Li3Ru (P63/mmc) was studied in PBEsol, where its density equals 3.821 g/cm³, its mean distance to the nearest neighbour equals 2.541 Å, its lattice constant a equals 5.247 Å, its lattice constant c equals 4.444 Å and its mean distance from the Li site to its 12 nearest neighbours equals 2.663 Å.
Within LDA, Na2CaGeCl6 (R3) is found to have a computed smallest direct gap of 3.945 eV.
Within PBEsol, Na2LiTaS4 (P-42m) is found to have a lowest optical phonon at the zone centre (negative if imaginary) of 40.99 cm⁻¹, a mean electronic relative permittivity of 2.520, a long-wavelength refractive index (mean over directions) of 1.588 and a birefringence (extraordinary less ordinary index) of 0.092.
Within r2SCAN, ordered KI0.5Br1.5 (C2/m) is found to have a volume of 40.8 Å³/atom.
SrNiGe (P4/nmm) was studied in PBEsol (remark: doubtful), where its Drude plasma energy (along c) equals 2.608 eV.
Mo2SnS2Se4 (P3m1) was studied in HSE06, where its computed band gap equals 0.39 eV.
Rb4LiH5 (R-3m) was studied in evGW@r²SCAN, where its computed smallest direct gap equals 6.095 eV.
Within r2SCAN, WAs2 (C2/m) ((001) biaxial strain, ε = -0.5%) (remark: without LO-TO splitting) is found to have a highest zone-center phonon frequency of 298 cm-1.
GeBi2Se4 (R3m) was studied in LDA, where its shear modulus (Hill average) equals 15.72 GPa, its Young's modulus (Hill average) equals 41.67 GPa, its elastic constant C11 equals 82.33 GPa, its elastic constant C12 equals 30.28 GPa, its elastic constant C13 equals 23.00 GPa and its elastic constant C33 equals 51.79 GPa.
Within r2SCAN, ordered ZnSe0.25S0.5Te0.25 (Cm) is found to have a volume of 22.5 Å³/atom.
Within HSE06+D3, 1T-HfSe2 (P-3m1) (+3% [1-100]/[0001] shear strain) is found to have a mean distance to the nearest neighbour of 2.659 Å, a shortest distance from Se to its first shell of neighbours of 2.659 Å and a longest distance from Se to its first shell of neighbours of 2.661 Å.
Within PET-OMat-S (machine-learned potential), La2NiZn (Amm2) ((001) biaxial strain, ε = -1.5%) (remark: without LO-TO splitting) is found to have a highest zone-center phonon frequency of 178 cm-1.
Within HSE06, MgHgZnCdTe4 (Cm) (-1% biaxial strain in the (010) plane) is found to have a lowest optical phonon at the zone centre (negative if imaginary) of 27.06 cm⁻¹.
wolframite-type InNbO4 was studied in r2SCAN, where its computed band gap equals 3.77 eV.
Cs2CdO2 (I4/mmm) was studied in HSE06, where its computed smallest direct gap equals 3.008 eV.
Within MACE-MPA-0 (machine-learned potential), B5N2P2As (R3m) is found to have a lowest optical phonon at the zone centre (negative if imaginary) of 120.4 cm⁻¹.
Within HSE03, VO2 (P63/mmc) is found to have a net magnetic moment of 0.33 μB/atom.
Within r2SCAN, HfZrTiTe6 (P3m1) (remark: doubtful: it includes the strain energy of another functional's geometry) is found to have a formation energy of -0.95 eV/atom.
ScGaIn2S6 (Pm) was studied in r2SCAN, where its lowest optical phonon at the zone centre (negative if imaginary) equals 47.93 cm⁻¹, its mean electronic relative permittivity equals 5.622 and its long-wavelength refractive index (mean over directions) equals 2.371.
InGeGaTe3 (I4mm) ((100) biaxial strain, ε = +2%) was studied in PBEsol, where its lowest optical phonon at the zone centre (negative if imaginary) equals -35.03 cm⁻¹.
Within r2SCAN, LiLuTe2 (R-3m) is found to have a hole mass (harmonic mean over directions) of 0.343 m_e.
Fe2CrCSn (P4/mmm) (-3% uniaxial strain along [001]) was studied in PET-OMat-S (machine-learned potential), where its volume equals 11.7 Å³/atom.
ZnN (F-43m) (on the lattice of CoN) was studied in r2SCAN, where its mean distance to the nearest neighbour equals 1.825 Å and its mean distance from the Zn site to its 4 nearest neighbours equals 1.825 Å.
SrHg3Ga (I4mm) (with the lattice vectors of SrZn3Ga) was studied in MACE-MPA-0 (machine-learned potential), where its lowest optical phonon at the zone centre (negative if imaginary) equals 36.50 cm⁻¹.